r2SCAN meta-GGA gives Al on Si's site next to S on O's site in alpha-quartz SiO2 in P3221 (charge +1) a Bader charge of O (one atom 1.1 Å from the defect's centre) of -1.38 e, a Bader charge of O (one atom 1.9 Å from the defect's centre) of -1.60 e, a Bader charge of O (one atom 2.1 Å from the defect's centre) of -1.60 e, a Bader charge of Si (one atom 2.8 Å from the defect's centre) of 3.22 e, a Bader charge of Si (one atom 3.0 Å from the defect's centre) of 3.10 e and a Bader charge of Si (one atom 3.1 Å from the defect's centre) of 3.22 e.